First-principles data

Calculations on the strontium magnesium lead nitride SrMg3PbN4 (space group P-1) (P1 order with 27% unlike pairs) with r2SCAN (remark: doubtful) yield a hole conductivity effective mass (directional harmonic mean) of 1.606 m_0.
With r2SCAN+rVV10, we obtain for GaNF (space group C2/m) (remark: doubtful) a hole conductivity effective mass (directional harmonic mean) of 4.681 m_0.
Calculations on LiN3 (lithium azide) (space group R-3m) with rMS-RPBEl (remark: doubtful) yield a hole conductivity effective mass (directional harmonic mean) of 2.236 m_0.
Calculations on InTeCl (space group C2/m) with SCAN (remark: doubtful: the cells may differ in a second way, such as a distortion that only some of them made, so their differences needn't come from the stated change) yield a hole conductivity effective mass (directional harmonic mean) of 0.801 m_0.